Task: estimate the DFT (PBEsol) result for Au₄SrAs₂ [R3̄m, #166].
Answer: density of states within about 0.2 eV of the Fermi energy 0.229 states/eV per atom, Voigt–Reuss–Hill shear modulus 15.09 GPa, polycrystalline Young's modulus (Hill) 42.56 GPa, elastic stiffness constant C11 136.5 GPa, elastic stiffness constant C12 105.3 GPa and elastic stiffness constant C13 47.45 GPa

Task: estimate the HISS result for FeRh₃Al₂ [P4/mmm, #123] (uniaxial [100] strain of +3%).
Answer: density of states within about 0.2 eV of the Fermi energy 0.177 states/eV per atom, spin polarization near the Fermi level -27.97 %, largest atomic spin magnetic moment 3.600 Bohr magnetons, strain energy per atom 3.619 meV/atom and stress along the uniaxial loading direction (positive for tension) 8.961 GPa

Task: estimate the r2SCAN+D3(BJ)-ATM result for Ca₂Pd₂Cd [Immm, #71].
Answer: density of states within about 0.2 eV of the Fermi energy 0.389 states/eV per atom

Q: What does r2SCAN meta-GGA give for Co₂PtPdSi₂ [P4mm, #99] (uniaxial [110] strain of +2.25%)?
A: The density of states within about 0.2 eV of the Fermi energy is 0.672 states/eV per atom, the strain energy per atom is 4.257 meV/atom and the stress along the uniaxial loading direction (positive for tension) is 4.901 GPa.

Task: estimate the SCAN result for MgHfFe₄ [F4̄3m, #216].
Answer: density of states within about 0.2 eV of the Fermi energy 1.035 states/eV per atom, spin polarization near the Fermi level -56.48 % and largest atomic spin magnetic moment 2.387 Bohr magnetons

Q: What does rVV10+SOC give for ZrTe₂ [P6₃mc, #186]?
A: The density of states within about 0.2 eV of the Fermi energy is 0.356 states/eV per atom.

Task: estimate the DFT (PBEsol) result for La₂GaSi₃ [Pmm2, #25] (lattice fixed to that of Sr₂GaSi₃).
Answer: density of states within about 0.2 eV of the Fermi energy 0.608 states/eV per atom, polarization-averaged intraband plasma energy 4.600 eV and orientationally averaged ρλ figure of merit 13.52 10⁻¹⁶ Ω m²

Q: What does DFT (PBEsol) give for LaGaSi [I4₁md, #109]?
A: The density of states within about 0.2 eV of the Fermi energy is 0.275 states/eV per atom.